compound, symmetry, theory, result
Rh3Ge2Sb, P6/mmm, vdW-DF-cx, ρ 9.35 g/cm3; signed distance to the hull of all other phases (positive above) 166 meV/atom; N(E_F) 0.43 per eV per atom
BiCoO₅P, No. 14, r2SCAN+U, ρ 6.13 g/cm3; signed distance to the hull of all other phases (positive above) -16 meV/atom
Ga₅PtEr, No. 123, OFR2, ρ 9.46 g/cm3; N(E_F) 0.35 per eV per atom
ordered ZnHf₀.₅Zr₀.₅N₂, No. 26, r2SCAN meta-GGA, ρ 7.05 g/cm3; E_coh 5.37 eV/atom
NiMgO₂, No. 129, r2SCAN+U, ρ 5.18 g/cm3; signed distance to the hull of all other phases (positive above) 12 meV/atom
PdLi₂H₃, No. 65, r2SCAN meta-GGA, ρ 4.40 g/cm3; signed distance to the hull of all other phases (positive above) 22 meV/atom; E_coh 2.77 eV/atom; N(E_F) 0.09 per eV per atom
Zr3RhIr2In3, P-62m, r2SCAN meta-GGA, ρ 10.85 g/cm3; signed distance to the hull of all other phases (positive above) 0 meV/atom; E_coh 5.64 eV/atom; N(E_F) 0.36 per eV per atom
SnKSb, No. 186, r2SCAN meta-GGA, ρ 4.21 g/cm3; signed distance to the hull of all other phases (positive above) -40 meV/atom; E_coh 2.66 eV/atom
Cs₅TlSc₂B₄O₁₂, No. 1, r2SCAN meta-GGA, ρ 4.26 g/cm3; signed distance to the hull of all other phases (positive above) 10 meV/atom; E_coh 5.58 eV/atom
Pb₃TlCa₄, No. 123, r2SCAN meta-GGA, ρ 6.87 g/cm3; signed distance to the hull of all other phases (positive above) 17 meV/atom; E_coh 2.98 eV/atom; N(E_F) 0.50 per eV per atom
RhNi₆Li₂H₉, No. 71, r2SCAN meta-GGA, ρ 6.74 g/cm3; E_coh 3.33 eV/atom; N(E_F) 0.341 per eV per atom
HgHf₂C, No. 194, GGA-PBEsol, ρ 14.04 g/cm3; signed distance to the hull of all other phases (positive above) 18 meV/atom; N(E_F) 0.41 per eV per atom
HfSiOTe3, Cmmm, r2SCAN meta-GGA, ρ 6.00 g/cm3; signed distance to the hull of all other phases (positive above) 166 meV/atom; E_coh 4.56 eV/atom
Al₂HgSiAs₄, No. 121, r2SCAN+rVV10, ρ 5.22 g/cm3; signed distance to the hull of all other phases (positive above) 23 meV/atom; E_coh 3.48 eV/atom
RhIrB2, P-6m2, r2SCAN meta-GGA, ρ 12.78 g/cm3; signed distance to the hull of all other phases (positive above) 6 meV/atom; E_coh 6.58 eV/atom; N(E_F) 0.13 per eV per atom
W₂La₅O₁₂, No. 12, r2SCAN+U, ρ 7.13 g/cm3; signed distance to the hull of all other phases (positive above) 29 meV/atom